First-principles data

r2SCAN + SOC predicts that jarosite-type NaV₃S₂O₁₄H₆ has a magnetocrystalline anisotropy coefficient of -0.25 MJ/m³ and a magnetic anisotropy energy (MAE) of -0.13 meV per magnetic atom.
r2SCAN + SOC gives Ga₂Pd₄CrSc (P4/mmm) a magnetocrystalline anisotropy coefficient of -0.20 MJ/m³ and a magnetic anisotropy energy (MAE) of -0.15 meV per magnetic atom.
r2SCAN + SOC gives Nb₅Ti₂ (I4/mmm) a magnetocrystalline anisotropy coefficient of 0.0034 MJ/m³ and a magnetic anisotropy energy (MAE) of 0.0013 meV per magnetic atom.
r2SCAN + SOC gives AlGaFe (I4mm) a magnetocrystalline anisotropy coefficient of 0.030 MJ/m³ and a magnetic anisotropy energy (MAE) of 0.0073 meV per magnetic atom.
r2SCAN + SOC gives Ga₂Ir₄NiMg (P4/mmm) a magnetocrystalline anisotropy coefficient of -4.14 MJ/m³ and a magnetic anisotropy energy (MAE) of -2.8 meV per magnetic atom.
r2SCAN + SOC predicts that Sn₂AuTi₈ (C2/m) has a magnetocrystalline anisotropy coefficient of 0.79 MJ/m³ and a magnetic anisotropy energy (MAE) of 0.12 meV per magnetic atom.
r2SCAN + SOC gives RuNiCoW (Pmmm) a magnetocrystalline anisotropy coefficient of 0.25 MJ/m³ and a magnetic anisotropy energy (MAE) of 0.078 meV per magnetic atom.
r2SCAN + SOC gives RuVP (P-62m) a magnetocrystalline anisotropy coefficient of 0.29 MJ/m³ and a magnetic anisotropy energy (MAE) of 0.072 meV per magnetic atom.
r2SCAN + SOC gives Fe₂VY (P4/mmm) a magnetocrystalline anisotropy coefficient of 0.42 MJ/m³, a magnetic anisotropy energy (MAE) of 0.057 meV per magnetic atom, a μ₀H_K of 2.2 T, a hardness parameter κ of 1.52 and a theoretical limit of the magnetic energy product (BH)_max of 45 kJ/m³.
r2SCAN + SOC gives Y2CoIrGa (Imm2) a magnetocrystalline anisotropy coefficient of 0.68 MJ/m³ and a magnetic anisotropy energy (MAE) of 0.41 meV per magnetic atom.
r2SCAN + SOC predicts that C9H11MnN9O2 (C2/c) has a magnetocrystalline anisotropy coefficient of 0.023 MJ/m³ and a magnetic anisotropy energy (MAE) of 0.044 meV per magnetic atom.
r2SCAN + SOC gives Co₆FeZr₂ (C2/m) a magnetocrystalline anisotropy coefficient of 0.40 MJ/m³, a magnetic anisotropy energy (MAE) of 0.043 meV per magnetic atom, a μ₀H_K of 0.95 T, a hardness parameter κ of 0.67 and a theoretical limit of the magnetic energy product (BH)_max of 223 kJ/m³.
r2SCAN + SOC gives VMnSe₄ (P2/m) a magnetocrystalline anisotropy coefficient of 0.032 MJ/m³ and a magnetic anisotropy energy (MAE) of 0.012 meV per magnetic atom.
r2SCAN + SOC gives AlIrNiNb (I-4m2) a magnetocrystalline anisotropy coefficient of -0.13 MJ/m³ and a magnetic anisotropy energy (MAE) of -0.047 meV per magnetic atom.
r2SCAN + SOC gives V6MnAl (Amm2) a magnetocrystalline anisotropy coefficient of 0.058 MJ/m³ and a magnetic anisotropy energy (MAE) of 0.0096 meV per magnetic atom.
r2SCAN + SOC gives Ni₂Fe (C2/m) a magnetocrystalline anisotropy coefficient of 0.17 MJ/m³, a magnetic anisotropy energy (MAE) of 0.012 meV per magnetic atom, a μ₀H_K of 0.28 T, a hardness parameter κ of 0.30 and a theoretical limit of the magnetic energy product (BH)_max of 283 kJ/m³.
r2SCAN + SOC gives Zr5NbMn6 (Immm) a magnetocrystalline anisotropy coefficient of 0.37 MJ/m³.
r2SCAN + SOC gives GaCr₆Si (Pm-3) a magnetocrystalline anisotropy coefficient of -0.029 MJ/m³ and a magnetic anisotropy energy (MAE) of -0.0030 meV per magnetic atom.
r2SCAN + SOC gives In₂MnF₆ (P-1) a magnetocrystalline anisotropy coefficient of 0.016 MJ/m³ and a magnetic anisotropy energy (MAE) of 0.012 meV per magnetic atom.
r2SCAN + SOC predicts that Al₃MnTi₄ (P4/mmm) has a magnetocrystalline anisotropy coefficient of 0.0057 MJ/m³ and a magnetic anisotropy energy (MAE) of 0.0015 meV per magnetic atom.
r2SCAN + SOC gives IrFe₃Hf₄ (Pmmm) a magnetocrystalline anisotropy coefficient of 0.58 MJ/m³ and a magnetic anisotropy energy (MAE) of 0.16 meV per magnetic atom.
r2SCAN + SOC gives Na3V(BO3)(PO4) (P21/m) a magnetocrystalline anisotropy coefficient of 0.012 MJ/m³ and a magnetic anisotropy energy (MAE) of 0.011 meV per magnetic atom.
r2SCAN + SOC predicts that Cu₃Pd₁₂Rh (P4/mmm) has a magnetocrystalline anisotropy coefficient of -0.37 MJ/m³ and a magnetic anisotropy energy (MAE) of -0.53 meV per magnetic atom.
r2SCAN + SOC gives Fe3Pt4Ga (Pmmm) a magnetocrystalline anisotropy coefficient of 0.11 MJ/m³ and a magnetic anisotropy energy (MAE) of 0.026 meV per magnetic atom.
r2SCAN + SOC predicts that V₃TiSe₈ (R-3m) has a magnetocrystalline anisotropy coefficient of -0.091 MJ/m³ and a magnetic anisotropy energy (MAE) of -0.048 meV per magnetic atom.
r2SCAN + SOC predicts that Ir₃Rh₅Co₂ (C2/m) has a magnetocrystalline anisotropy coefficient of 1.43 MJ/m³ and a magnetic anisotropy energy (MAE) of 0.60 meV per magnetic atom.
r2SCAN + SOC gives MnFeCo2 (P4/mmm) a magnetocrystalline anisotropy coefficient of -0.24 MJ/m³ and a magnetic anisotropy energy (MAE) of -0.017 meV per magnetic atom.
r2SCAN + SOC gives Pt₆MnLa₂B (R-3m) a magnetocrystalline anisotropy coefficient of -0.30 MJ/m³ and a magnetic anisotropy energy (MAE) of -0.35 meV per magnetic atom.
r2SCAN + SOC gives Pt₁₂CoMn₃ (P4/mmm) a magnetocrystalline anisotropy coefficient of 0.46 MJ/m³, a magnetic anisotropy energy (MAE) of 0.17 meV per magnetic atom, a μ₀H_K of 1.3 T, a hardness parameter κ of 0.89 and a theoretical limit of the magnetic energy product (BH)_max of 145 kJ/m³.
r2SCAN + SOC gives Pd₁₂Mn₃As (P4/mmm) a magnetocrystalline anisotropy coefficient of -0.38 MJ/m³ and a magnetic anisotropy energy (MAE) of -0.19 meV per magnetic atom.
r2SCAN + SOC predicts that VCo₂Se₄ (C2/m) has a magnetocrystalline anisotropy coefficient of 0.071 MJ/m³, a magnetic anisotropy energy (MAE) of 0.018 meV per magnetic atom, a μ₀H_K of 0.62 T, a hardness parameter κ of 1.05 and a theoretical limit of the magnetic energy product (BH)_max of 16 kJ/m³.
r2SCAN + SOC gives ZnNi₈Co₂ (C2/m) a magnetocrystalline anisotropy coefficient of 0.085 MJ/m³, a magnetic anisotropy energy (MAE) of 0.0063 meV per magnetic atom, a μ₀H_K of 0.25 T, a hardness parameter κ of 0.38 and a theoretical limit of the magnetic energy product (BH)_max of 122 kJ/m³.